triclinic C24H16Cl2Cu2N2O2 (space group P-1); r2SCAN+rVV10 shifted to the HSE06 gap; calculated absorption onset energy minus bandgap: 0.26 eV; direct-transition absorption onset at α = 10 × 10⁴ cm⁻¹: 2.24 eV; α_dir(589 nm): 0.00 per μm; ideal solar conversion efficiency of a 0.5 micron thick PV cell without phonon-assisted absorption: 14.9 %
monoclinic Sn4SiTe6 (space group Cc); r2SCAN+rVV10 shifted to the HSE06 gap; calculated absorption onset energy minus bandgap: 0.12 eV; direct-transition absorption onset at α = 10 × 10⁴ cm⁻¹: 1.28 eV; α_dir(589 nm): 36 per μm; ideal solar conversion efficiency of a 0.5 micron thick PV cell without phonon-assisted absorption: 28.2 %
orthorhombic barium magnesium silicide BaMgSi (space group Pnma); r2SCAN shifted to the HSE06 gap; calculated absorption onset energy minus bandgap: 0.05 eV; direct-transition absorption onset at α = 10 × 10⁴ cm⁻¹: 1.19 eV; α_dir(589 nm): 48 per μm; ideal solar conversion efficiency of a 0.5 micron thick PV cell without phonon-assisted absorption: 7.5 %
triclinic cobalt protactinium oxide Co3PaO6 (space group P-1); r2SCAN+U shifted to the HSE06 gap; calculated absorption onset energy minus bandgap: 0.30 eV; direct-transition absorption onset at α = 10 × 10⁴ cm⁻¹: 2.85 eV; α_dir(589 nm): 0.00 per μm; ideal solar conversion efficiency of a 0.5 micron thick PV cell without phonon-assisted absorption: 8.8 %
Rb3KZn2Sn2 (space group Pm); r2SCAN shifted to the HSE06 gap; calculated absorption onset energy minus bandgap: 0.23 eV; direct-transition absorption onset at α = 10 × 10⁴ cm⁻¹: 1.80 eV; α_dir(589 nm): 38 per μm; ideal solar conversion efficiency of a 0.5 micron thick PV cell without phonon-assisted absorption: 20.5 %
orthorhombic rubidium protactinium plutonium oxide RbPaPuO6 (space group Imma); r2SCAN shifted to the HSE06 gap; calculated absorption onset energy minus bandgap: 0.18 eV; direct-transition absorption onset at α = 10 × 10⁴ cm⁻¹: 3.15 eV; α_dir(589 nm): 0.00 per μm; ideal solar conversion efficiency of a 0.5 micron thick PV cell without phonon-assisted absorption: 8.5 %
monoclinic cesium tungsten chloride CsWCl6 (space group C2/c); r2SCAN+U+rVV10 shifted to the HSE06 gap; calculated absorption onset energy minus bandgap: 0.19 eV; direct-transition absorption onset at α = 10 × 10⁴ cm⁻¹: 2.62 eV; α_dir(589 nm): 0.35 per μm; ideal solar conversion efficiency of a 0.5 micron thick PV cell without phonon-assisted absorption: 16.1 %
monoclinic rubidium plutonium chloride RbPuCl5 (space group C2/c); r2SCAN+rVV10 shifted to the HSE06 gap; calculated absorption onset energy minus bandgap: 0.16 eV; direct-transition absorption onset at α = 10 × 10⁴ cm⁻¹: 4.01 eV; α_dir(589 nm): 0.00 per μm; ideal solar conversion efficiency of a 0.5 micron thick PV cell without phonon-assisted absorption: 8.4 %
orthorhombic Np3PN6 (space group Cmc21); r2SCAN shifted to the HSE06 gap; calculated absorption onset energy minus bandgap: 0.16 eV; direct-transition absorption onset at α = 10 × 10⁴ cm⁻¹: 1.53 eV; α_dir(589 nm): 39 per μm; ideal solar conversion efficiency of a 0.5 micron thick PV cell without phonon-assisted absorption: 27.7 %
Er2CrS4 (space group Pca21); r2SCAN shifted to the HSE06 gap (remark: 4f levels left out); calculated absorption onset energy minus bandgap: 0.30 eV; direct-transition absorption onset at α = 10 × 10⁴ cm⁻¹: 1.78 eV; α_dir(589 nm): 21 per μm; ideal solar conversion efficiency of a 0.5 micron thick PV cell without phonon-assisted absorption: 25.9 %
monoclinic BiSb3Te6 (space group Cm); r2SCAN+rVV10 shifted to the HSE06 gap; calculated absorption onset energy minus bandgap: 0.20 eV; direct-transition absorption onset at α = 10 × 10⁴ cm⁻¹: 1.02 eV; α_dir(589 nm): 120 per μm; ideal solar conversion efficiency of a 0.5 micron thick PV cell without phonon-assisted absorption: 14.1 %
triclinic Nb3Ca13Si8O36 (space group P1); r2SCAN shifted to the HSE06 gap; calculated absorption onset energy minus bandgap: 0.01 eV; direct-transition absorption onset at α = 10 × 10⁴ cm⁻¹: 6.21 eV; α_dir(589 nm): 0.77 per μm; ideal solar conversion efficiency of a 0.5 micron thick PV cell without phonon-assisted absorption: 4.2 %
Y4MnSe7 (space group Cm); r2SCAN+rVV10 shifted to the HSE06 gap; calculated absorption onset energy minus bandgap: 0.79 eV; direct-transition absorption onset at α = 10 × 10⁴ cm⁻¹: 3.11 eV; α_dir(589 nm): 0.82 per μm; ideal solar conversion efficiency of a 0.5 micron thick PV cell without phonon-assisted absorption: 13.2 %
triclinic MoCs2BrCl6 (space group P-1); r2SCAN+U+rVV10 shifted to the HSE06 gap; calculated absorption onset energy minus bandgap: 0.03 eV; direct-transition absorption onset at α = 10 × 10⁴ cm⁻¹: 1.31 eV; α_dir(589 nm): 8.8 per μm; ideal solar conversion efficiency of a 0.5 micron thick PV cell without phonon-assisted absorption: 31.2 %
monoclinic gadolinium ruthenium oxide GdRuO4 (space group C2/c); r2SCAN shifted to the HSE06 gap; calculated absorption onset energy minus bandgap: 0.07 eV; direct-transition absorption onset at α = 10 × 10⁴ cm⁻¹: 2.62 eV; α_dir(589 nm): 0.00 per μm; ideal solar conversion efficiency of a 0.5 micron thick PV cell without phonon-assisted absorption: 15.9 %
monoclinic erbium gold oxide ErAuO3 (space group P21/m); r2SCAN shifted to the HSE06 gap (remark: 4f levels left out); calculated absorption onset energy minus bandgap: 0.42 eV; direct-transition absorption onset at α = 10 × 10⁴ cm⁻¹: 3.63 eV; α_dir(589 nm): 0.00 per μm; ideal solar conversion efficiency of a 0.5 micron thick PV cell without phonon-assisted absorption: 4.6 %
hexagonal Ba3As2P (space group P-62m); r2SCAN+rVV10 shifted to the HSE06 gap; calculated absorption onset energy minus bandgap: 0.72 eV; direct-transition absorption onset at α = 10 × 10⁴ cm⁻¹: 1.84 eV; α_dir(589 nm): 17 per μm; ideal solar conversion efficiency of a 0.5 micron thick PV cell without phonon-assisted absorption: 16.8 %
InSiSe3 (space group P-31m); r2SCAN+rVV10 shifted to the HSE06 gap; calculated absorption onset energy minus bandgap: 0.71 eV; direct-transition absorption onset at α = 10 × 10⁴ cm⁻¹: 2.57 eV; α_dir(589 nm): 0.00 per μm; ideal solar conversion efficiency of a 0.5 micron thick PV cell without phonon-assisted absorption: 10.7 %
hexagonal calcium gallium arsenide CaGa2As2 (space group P63/mmc); r2SCAN shifted to the HSE06 gap; calculated absorption onset energy minus bandgap: 0.61 eV; direct-transition absorption onset at α = 10 × 10⁴ cm⁻¹: 2.42 eV; α_dir(589 nm): 5.2 per μm; ideal solar conversion efficiency of a 0.5 micron thick PV cell without phonon-assisted absorption: 9.4 %
Rb3WCl2F6 (space group P-3m1); r2SCAN+U shifted to the HSE06 gap; calculated absorption onset energy minus bandgap: 1.11 eV; direct-transition absorption onset at α = 10 × 10⁴ cm⁻¹: 5.98 eV; α_dir(589 nm): 0.00 per μm; ideal solar conversion efficiency of a 0.5 micron thick PV cell without phonon-assisted absorption: 0.9 %
monoclinic bismuth indium telluride BiIn3Te6 (space group P21/m); r2SCAN+rVV10 shifted to the HSE06 gap; calculated absorption onset energy minus bandgap: 0.43 eV; direct-transition absorption onset at α = 10 × 10⁴ cm⁻¹: 1.00 eV; α_dir(589 nm): 45 per μm; ideal solar conversion efficiency of a 0.5 micron thick PV cell without phonon-assisted absorption: 2.3 %
monoclinic cesium rubidium titanium sulfide CsRbTiS3 (space group C2/m); r2SCAN+rVV10 shifted to the HSE06 gap; calculated absorption onset energy minus bandgap: 0.12 eV; direct-transition absorption onset at α = 10 × 10⁴ cm⁻¹: 3.61 eV; α_dir(589 nm): 0.00 per μm; ideal solar conversion efficiency of a 0.5 micron thick PV cell without phonon-assisted absorption: 9.0 %
tetragonal FeCu2GeS4 (space group I-4); r2SCAN shifted to the HSE06 gap; calculated absorption onset energy minus bandgap: 0.01 eV; direct-transition absorption onset at α = 10 × 10⁴ cm⁻¹: 2.45 eV; α_dir(589 nm): 3.8 per μm; ideal solar conversion efficiency of a 0.5 micron thick PV cell without phonon-assisted absorption: 23.8 %
monoclinic HgAg2SiTe3Se (space group Cm); r2SCAN+rVV10 shifted to the HSE06 gap; calculated absorption onset energy minus bandgap: 0.06 eV; direct-transition absorption onset at α = 10 × 10⁴ cm⁻¹: 1.88 eV; α_dir(589 nm): 13 per μm; ideal solar conversion efficiency of a 0.5 micron thick PV cell without phonon-assisted absorption: 28.5 %